First-principles data

TaRu2Al (P4/mmm), (110) surface, 4.4 Å film by PBEsol -> average DOS within approximately ±0.2 eV of the Fermi level 0.935 states/eV per atom
MoTi (Cmmm, no. 65) by LDA -> average DOS within approximately ±0.2 eV of the Fermi level 1.078 states/eV per atom, Fermi-surface average of vF 4.963 10⁵ m/s
Hf₂N₃Ti (C2/m, no. 12), (1 0 0) slab, 19.9 Å slab by r²SCAN (remark: doubtful) -> average DOS within approximately ±0.2 eV of the Fermi level 0.340 states/eV per atom
Ag₂In₃ (P3̄m1, no. 164) by LDA -> average DOS within approximately ±0.2 eV of the Fermi level 0.394 states/eV per atom
Co₄Pd₃, (100) film, slab thickness ca. 10 Å, Miller indices {211} in the underlying cubic lattice, Pt substitution at the outermost Pd positions by r2SCAN+rVV10 -> average DOS within approximately ±0.2 eV of the Fermi level 0.831 states/eV per atom, spin polarisation near the Fermi level -67.04 %, highest spin moment of any atom 2.156 μB
Nb3NiZn (I4mm) by LDA -> average DOS within approximately ±0.2 eV of the Fermi level 0.705 states/eV per atom
AlAuNi₂Sb₂ (R3m, no. 160), (112̄0) slab, 6.2 Å slab by PBEsol (remark: doubtful) -> average DOS within approximately ±0.2 eV of the Fermi level 0.654 states/eV per atom
γ-CuTi, (0 0 1) slab, 17.5 Å slab by PBE -> average DOS within approximately ±0.2 eV of the Fermi level 0.932 states/eV per atom
SSeTi (P3m1, no. 156), sheet, 2-layer by MS2 -> average DOS within approximately ±0.2 eV of the Fermi level 0.190 states/eV per atom
1T-Se₂Ti, sheet, 2-layer by PBE+rVV10L -> average DOS within approximately ±0.2 eV of the Fermi level 0.287 states/eV per atom
Ge₂PbSi (R3m, no. 160), (112̄0) slab, 8.3 Å slab by PBE+D3(BJ) (remark: doubtful) -> average DOS within approximately ±0.2 eV of the Fermi level 0.214 states/eV per atom
TlIn (R-3m), (11-20) surface, 10.4 Å film by PBE -> average DOS within approximately ±0.2 eV of the Fermi level 0.638 states/eV per atom